Calculated properties

HF2⁻-mediated Si–N bond scission in the SiBN model cluster SiF3-NHBH2 in water, 3 additional explicit H₂O, etchant at 1 mol L⁻¹, associative reaction path by DLPNO-CCSD(T)/CBS//B3LYP-D4 plus ωB97M-V/SMD solvation (remark: this method missed its lab check; the change with temperature is unreliable; ωB97M-V's Si-N barriers are far below those from measured etch rates) -> log10 of the Eyring rate per bond in s⁻¹ (80 °C, 1 mol/L of etchant) 5.9
HF2⁻-mediated Si–O bond scission in the SiO2 model cluster Si(OH)2F-OSi(OH)3 in water, 6 additional explicit H₂O, etchant at 1 mol L⁻¹, associative reaction path by PBE0-D3(BJ)/SMD//B3LYP-D4 (remark: this method missed its lab check; the change with temperature is unreliable) -> log10 of the Eyring rate per bond in s⁻¹ (80 °C, 1 mol/L of etchant) 5.4
Si-O cleavage in Si(CH2NH2)(OH)2-OSiH3, a model cluster for a low-k film or a monolayer of silane, by HF(aq) accompanied by H3O⁺, 1 M pre-complexed etchant, +3 explicit H2O, associative route by r2SCAN-D4/SMD//B3LYP-D4 (remark: this method missed its lab check; the change with temperature is unreliable) -> log10 of the Eyring rate per bond in s⁻¹ (80 °C, 1 mol/L of preassociated etchant) 9.4
the aqueous cleavage of the Si-Si bond of SiH(OH)-SiH2 in the ring SiH(OH)(SiH2)5 (a cluster model of amorphous silicon) by water, 3 further explicit waters, in pure water, direct path with no adduct by r2SCAN-D4/SMD//B3LYP-D4 (remark: this method missed its lab check; the change with temperature is unreliable) -> log10 of the Eyring rate per bond in s⁻¹ (80 °C, in pure water) -1.6, log10 of the Eyring rate per bond in s⁻¹ (160 °C, in pure water) -0.6
Si-O bond breaking by HF(aq) in SiO2 modeled as a Si(OH)2F-OSi(OH)3 cluster, 6 additional explicit H₂O, etchant at 1 mol L⁻¹, associative reaction path by ωB97M-V/C-PCM//B3LYP-D4 (remark: this method missed its lab check; the change with temperature is unreliable) -> log10 of the Eyring rate per bond in s⁻¹ (80 °C, 1 mol/L of etchant) 4.8
reaction of aqueous HF with Si(SiH3)3-H (a cluster model of silicon) that breaks the Si-H bond, 1 explicit waters beyond the reactants, c(etchant) = 1 mol/L, direct, no adduct by PBE0-D3(BJ)/SMD//B3LYP-D4 (remark: this method missed its lab check; the change with temperature is unreliable) -> log10 of the Eyring rate per bond in s⁻¹ (80 °C, 1 mol/L of etchant) -10.5
the aqueous cleavage of the Si-Si bond of SiH3-SiH3 (a cluster model of silicon) by F⁻, 4 further explicit waters, etchant at 1 mol/L, associative path by r2SCAN-D4/SMD//B3LYP-D4 (remark: this method missed its lab check; the change with temperature is unreliable; rough, as its top isn't a saddle) -> log10 of the Eyring rate per bond in s⁻¹ (80 °C, 1 mol/L of etchant) -1.6
the aqueous cleavage of the In-Sb bond of In(OH)2(H2O)-SbH2 (a cluster model of InSb) by HBr, 3 further explicit waters, etchant at 1 mol/L, its parts already together, a path on which the metal first binds the new group by LC-ωPBE-D3(BJ)/SMD//B3LYP-D4 (remark: this method missed its lab check; the change with temperature is unreliable; the metal has fewer neighbors than in many solids, so may react far more easily than its film; the metal may hold too few waters; ωB97M-V's barriers on metals are below measured ones) -> log10 of the Eyring rate per bond in s⁻¹ (80 °C, 1 mol/L of preassociated etchant) -4.7